Lithium on the magnesium site (LiMg) in magnesium aluminate spinel was studied in r²SCAN, where its closest lithium–oxygen distance, charge state 0 equals 1.87 Å and its Δr(Li) from the lattice site, q = 0 equals 0.28 Å. gaseous CoCp(CO)(PH3) (name: carbonyl(cyclopentadienyl)(phosphine)cobalt) was studied in ωB97M-V//ωB97X-D3(BJ) (remark: spin-contaminated), where its weight of Co-centered 3d orbitals in the relaxed anion's excess-electron orbital equals 62 %, its weight of C-centered 2p orbitals in the relaxed anion's excess-electron orbital equals 16 %, its weight of C-centered 2s orbitals in the relaxed anion's excess-electron orbital equals 6 %, its weight of P-centered 3s orbitals in the relaxed anion's excess-electron orbital equals 4 % and its RMS radius of the excess-electron orbital in the relaxed anion equals 1.7 Å. Within r²SCAN+rVV10, an O atom (in C5MoO5; bonded to C; one of 3 alike) of the adsorbed product of the step Mo(CO)6 → Mo(CO)5* + CO* on bare W(110) (coverage 0.88 per nm²) (remark: the product may have lower forms) is found to have an internuclear distance of the oxygen-carbon bond of 1.14 Å and a vertical distance above the highest heavy atom of the adsorbate-free surface of 4.0 Å. Fluorine on the oxygen site (FO) in monoclinic zirconia in P2_1/c (3-fold O site, q = +1, 1e20 cm⁻³ defects, no phonon-carrier scattering) was studied in HSE06 (partly with r²SCAN force constants) + T-matrix and Boltzmann transport (remark: the same calculation in r2SCAN missed its lab check on dopants that give free carriers; the defect's scattering is probably a little low; the host's anharmonic force constants fit less well than usual), where its mode-averaged phonon-defect scattering rate at ν = 1.5 THz equals 0.16 ns⁻¹, its mode-averaged phonon-defect scattering rate at ν = 2 THz equals 0.49 ns⁻¹, its mode-averaged phonon-defect scattering rate at ν = 3 THz equals 3.4 ns⁻¹, its mode-averaged phonon-defect scattering rate at ν = 4 THz equals 21 ns⁻¹, its mode-averaged phonon-defect scattering rate at ν = 6 THz equals 46 ns⁻¹ and its mode-averaged phonon-defect scattering rate at ν = 8 THz equals 52 ns⁻¹. An O atom (bonded to 2 In and 1 Zn; 3.32 Å from the defect) at an O vacancy holding one H (charge -1; as H on metal; the missing O was bonded to 4 In; nearest metals In at 1.9 Å, In at 2.0 Å, In at 2.5 Å, In at 2.7 Å and Ga at 3.6 Å) in low-density amorphous InGaZnO4 (5.53 g/cm³) was studied in r²SCAN (remark: not checked against measurements; a learned potential made the glass; metals trap two of the electrons, and in HSE06 such forms are almost never as stable as charge +1; includes a lasting rearrangement of the glass; without the cell's charged background, about 0.2 eV higher per unit of positive charge; with the core hole its sign may differ), where its initial-state O 1s core-level binding energy shift relative to the O average in the defect-free film equals -0.46 eV and its initial-state O 1s core-level shift (CLS) from the same atom's binding energy in the pristine structure equals -0.21 eV. gaseous BClBr2⁻ (doublet, anion of: dibromochloroborane) was studied in ωB97X-D3(BJ), where its Hirshfeld charge on B equals -0.15 e, its Hirshfeld charge on Cl equals -0.26 e, its Hirshfeld partial charge on each bromine atom equals -0.29 e, its B Hirshfeld spin population equals 0.66, its Cl Hirshfeld spin population equals 0.11 and its Hirshfeld spin population on each Br atom equals 0.11. Within DD-RSH-CAM, an iron substitutional (FeSi) in silicon-I (remark: less sure for a partly filled d or f shell; this method missed its lab check) is found to have a (0/-) charge transition level above the VBM of 0.67 eV and a (0/-) charge transition level below the CBM of 0.42 eV. Within r²SCAN, cleavage along a (10-10) plane decorated with H interstitials in silicon nitride in P6_3/m (structure type: β-Si3N4, 9.06 H/nm² = 2 per in-plane primitive cell, net cell charge: 0, interlayer distance at cut: 1.24 Å, termination: Si on both sides) is found to have a maximum local magnetic moment at a rigid opening of 1.4 Å of 0.41 μB, a maximum local magnetic moment at a rigid opening of 2.2 Å of 0.52 μB and a maximum local magnetic moment at large rigid separation of 0.57 μB. Within RPBE-D3//r²SCAN+rVV10, SnCl4 adsorbed on α-cristobalite SiO2(101) with 2.4 –OSi(CH3)3 and 2.4 –OH per nm² (molecular adsorption, coverage 0.61 nm⁻²) (remark: not checked against measurements; distant slab atoms move, so it may depend on the cell's size; one of several forms of this termination) is found to have a binding energy to the surface (negative if bound) of -0.24 eV. the gas-phase reaction GaMe2(O2CH) → GaHMe2 + CO2 was studied in PBE0-D3(BJ), where its magnitude of the imaginary vibrational frequency at the first-order saddle point equals 514 cm⁻¹, its length of the C-H bond being cleaved at the first-order saddle point equals 1.632 Å, its length of the Ga-O bond being cleaved at the first-order saddle point equals 2.184 Å and its Ga-H distance of the forming bond at the TS equals 1.677 Å. the aqueous cleavage of the W-O bond of WO2(OH)-OWO2OH (a cluster model of WO3) by HF with H3O⁺ (3 further explicit waters, etchant at 1 mol/L, its parts already together, a path on which the metal first binds the new group) was studied in PBE0-D3(BJ)/SMD//B3LYP-D4 (remark: this method missed its lab check; includes the metal's uptake of water; the metal may hold too few waters; forms with a further bridge, which can be much lower, were left out), where its product-complex free energy at 25 °C, referenced to the free reactants equals -6.3 kJ mol⁻¹. Within PBEsol ΔSCF on r²SCAN+rVV10 geometries, a Cl atom (bonded to W, and to Ru of the surface; one of 2 alike) of intact adsorbed WCl6 on bare RuAl(110) (coverage 1.00 per nm²) (remark: not checked against measurements; at best metastable, as a reacted form is lower) is found to have a Cl 2p3/2 binding energy shift relative to Cl bonded to W in gas-phase WCl6 (work function of the adsorbate-free surface added) of -2.00 eV. Within PBE0-D3(BJ)//ωB97X-D3(BJ), the vapor-phase elimination of atomic H from GeHF to give GeF (remark: not checked against measurements) is found to have an energy required to break the bond at T = 0 K of 2.71 eV. Within PBEsol, the fcc Ir(111)–fcc Ir(111) contact with a bcc W(110) interlayer 7 monolayers thick (layers given from bottom to top, coincidence supercell of 15:14:15 surface cells, strain ≤ 1.8%, close-packed directions rotated by 11° then 11° from one crystal to the next, leads in twin orientation) (remark: the same calculation in r2SCAN missed its lab check; an idealized interface) is found to have an adhesion energy per unit area between the W and the upper Ir of 5.70 J m-2. Within PBE0-D3(BJ)//ωB97X-D3(BJ), the product complex (PC) of MoOF4(g) + Si(NH2)3(g) → MoOF3(g) + SiF(NH2)3(g) (doublet; second reactant: a molecular model of a K centre, which is a threefold Si with an unpaired electron; surface modeled: silicon nitride) (remark: not checked against measurements) is found to have a 298 K enthalpy referenced to the isolated reactants of -405.2 kJ mol⁻¹. magnesium-doped wurtzite ZnO (50% of cation sites) ((0001) film, in-plane biaxial strain -1%, a single quasi-random Zn24Mg24O48 configuration, best (lowest) unconstrained path found for reversing P in 48 f.u.) was studied in PBEsol (remark: not checked against measurements), where its polarization switching barrier equals 55.8 meV per formula unit. the reactant complex of the gas-phase ligand exchange Nb((CH3)3CN)(N(CH3)2)3 + Al(CH3)3 → Nb((CH3)3CN)(N(CH3)2)2(CH3) + Al(N(CH3)2)(CH3)2 (S = 0) was studied in r²SCAN-D4//ωB97X-D3(BJ) (remark: not checked against measurements), where its 298 K enthalpy referenced to the isolated reactants equals -100.7 kJ mol⁻¹. Within PBE0-D3(BJ)//ωB97X-D3(BJ), gaseous Si(GeH3)F3 (name: trifluoro(germyl)silane) is found to have a vertical ionisation energy (VIE) of 11.46 eV. the reaction SiCl2F2* → SiCl2F* + F* on Si-terminated NbSi2(10-12) was studied in RPBE//rev-vdW-DF2 (remark: not checked against measurements), where its reaction energy with each species adsorbed separately equals 0.04 eV. Co(0001) with adsorbed CH3C(NH)NH2 was studied in detailed balance with unit sticking on rev-vdW-DF2 (remark: this method missed its lab check on binding energies), where its desorption rate constant at 200 °C, log10(k/s⁻¹) equals 3.1, its desorption rate constant at 300 °C, log10(k/s⁻¹) equals 5.8 and its desorption rate constant at 400 °C, log10(k/s⁻¹) equals 7.7. Within r²SCAN, gallium oxide in C2/m (β-Ga2O3 type, a > c > b, monoclinic angle 104°, [10-1] tension, other stress components relaxed) (remark: past the first instability in r2SCAN) is found to have a frequency of the softest non-translational phonon mode in a small supercell under 10% tensile strain (negative values denote imaginary modes) of 2.73 THz. Within LDA, polar o-ZrO2 with 3.12% of the cations replaced by Mg and 1.56% of the O sites left vacant as compensation ((001) film, in-plane biaxial strain +3%, a single quasi-random Zr31MgO63 configuration, best (lowest) unconstrained path found for reversing P in 32 f.u.) (remark: not checked against measurements; the path passes a structure below both polar states; its saddle is one of uniform reversal) is found to have a polarization switching barrier of 11.5 meV per formula unit. the TaN(10-11) surface reaction TaF5* → TaF4* + F* (ε phase, N-terminated slab) was studied in r²SCAN+rVV10//rev-vdW-DF2 (remark: this method puts whole depositions too far uphill), where its reaction energy with each species adsorbed separately equals -1.05 eV. Si-doped monoclinic HfO2 (P21/c) with 6.25% of cation sites substituted (fully relaxed Hf30Si2O64 supercell, one special quasi-random structure) was studied in HSE06 (remark: not checked against measurements), where its theoretical electronic band gap (counting any defect levels) equals 5.88 eV.